First-principles data

compound & symmetry & case & theory & ΔE$_{sub}$ [eV] \\
\hline
Zr2Co12P7 & P-6 & Nb substituting for Zr (18-fold site), 1 in 4 & MACE-MPA-0 (machine-learned potential) & 1.54 \\